{"formula": "cubic NbN (niobium(III) nitride)", "sg": "Pm-3m, No. 221", "xc": "GGA-PBEsol", "lowest zone-centre optic mode frequency (negative when imaginary) [cm⁻¹]": 169.7}
{"formula": "tetragonal AlGa2PAs2", "sg": "I-4m2, No. 119", "case": "at a pressure of 1 GPa", "xc": "r²SCAN", "lowest zone-centre optic mode frequency (negative when imaginary) [cm⁻¹]": 84.05, "average κL at 300 K [W m⁻¹ K⁻¹]": 46.19, "lattice thermal conductivity perpendicular to the c axis at 300 K [W m⁻¹ K⁻¹]": 51.37, "average lattice thermal conductivity of the isotopically pure crystal at 300 K [W m⁻¹ K⁻¹]": 47.48}
{"formula": "beta-tungsten monoboride", "sg": "Cmcm, No. 63", "case": "+1% axial strain in the [001] direction", "xc": "HSE06", "lowest zone-centre optic mode frequency (negative when imaginary) [cm⁻¹]": 164.3}
{"formula": "rhombohedral Zr3S2Se4", "sg": "R3, No. 146", "case": "at a pressure of 1 GPa", "xc": "SevenNet-l3i5+D3(BJ) (machine-learned potential)", "lowest zone-centre optic mode frequency (negative when imaginary) [cm⁻¹]": 69.25}
{"formula": "cubic FeEu2H6", "sg": "Fm-3m, No. 225", "case": "biaxially strained by +1% in the (001) plane, cell otherwise fixed", "xc": "r²SCAN", "lowest zone-centre optic mode frequency (negative when imaginary) [cm⁻¹]": 101.9}
{"formula": "cubic CuNi7", "sg": "Fm-3m, No. 225", "case": "at the lattice parameters of Ni7Ag", "xc": "MACE-MPA-0 (machine-learned potential)", "lowest zone-centre optic mode frequency (negative when imaginary) [cm⁻¹]": 114.8}
{"formula": "orthorhombic SnTe (stannous telluride)", "sg": "Pnma, No. 62", "xc": "r2SCAN+rVV10", "lowest zone-centre optic mode frequency (negative when imaginary) [cm⁻¹]": 21.11}
{"formula": "rhombohedral InCdScO4", "sg": "R3m, No. 160", "xc": "GGA-PBEsol", "lowest zone-centre optic mode frequency (negative when imaginary) [cm⁻¹]": 55.63}